Within vdW-DF-cx, Hf2MoWO10 (Cm, No. 8) (remark: doubtful: it includes the strain energy of another functional's geometry) is found to have a formation energy of -2.78 eV per atom.
K3NaCu4Mo4N8 (I-4m2, No. 119) was studied in GGA-PBE (remark: doubtful: the cell and its end members may not have kept one structure), where its energy of mixing from KCuMoN2 and NaCuMoN2 in the P-4m2 structure equals 4.658 meV/atom.
Within GGA-PBE, the RhCoAl2(110) surface (P4/mmm, No. 123) (8.3 Å slab) is found to have a surface energy of 1.96 J/m².
Within GGA-PBE, the RuTiO4(010) surface (Cmmm, No. 65) (10.0 Å slab) is found to have a mean distance to the nearest neighbour of 1.922 Å, a distance between the film's outermost nuclei of 9.204 Å and a shortest distance between two atoms of 1.822 Å.
A sheet of MgBrI (P3m1, No. 156) (layer count 1) was studied in HSE06@PBE (remark: doubtful), where its electron affinity equals 2.26 eV.
Measurements on GaN (P63mc) find an electron affinity of 4.1 eV. the zinc-blende gallium nitride(110) surface (F-43m, No. 216) (8.0 Å slab) was studied in HSE06@PBE, where its electron affinity equals 4.06 eV.
Within PET-MAD-S 1.6 (machine-learned potential), the point defect Si(P) in In4AsP3 (P-43m, No. 215) (1 of 12 replaced) is found to have a substitution energy of 1.60 eV.
The (11-20) surface of Al2PSb (P3m1) (6.1 Å film) was studied in GGA-PBE, where its electron affinity equals 4.68 eV.
In the lab, undoped NiF2 (P42/mnm) shows a band gap of 9.0 eV. Within r²SCAN, the point defect H(i) (q = 0) in rutile-type nickel fluoride (24-atom supercell) is found to have a theoretical widest gap near the Fermi level of 2.503 eV and a theoretical gap between filled and empty levels of 0.000 eV.
Within r²SCAN, CoAuIn4 (R-3m) is found to have a density of states within about 0.2 eV of the Fermi level of 0.579 states/eV per atom.
Hg3Mg3Se4S2 (Cm, No. 8) was studied in HSE06@PBE, where its theoretical band gap equals 1.30 eV.
Within GGA-PBE, HfTi2GeO8 (Pm, No. 6) is found to have a formation energy of -2.74 eV per atom.
the CoCuSi2(100) surface (Pmn2_1, No. 31) (10.2 Å slab) was studied in GGA-PBEsol, where its mean distance to the nearest neighbour equals 2.254 Å, its distance between the film's outermost nuclei equals 8.497 Å and its shortest distance between two atoms equals 2.190 Å.
the TiCrSb2(11-20) surface (P-3m1, No. 164) (6.1 Å slab) was studied in GGA-PBE (remark: doubtful: it includes the strain energy of another functional's geometry), where its surface energy equals 1.22 J/m².
Within GGA-PBEsol, the NbReGe4(100) surface (C2/m, No. 12) (4.1 Å slab) is found to have a work function of 4.51 eV.
A sheet of MoSTe (P6_3mc, No. 186) (4-layer-thick film) was studied in DFT-LDA (remark: doubtful), where its work function equals 3.61 eV.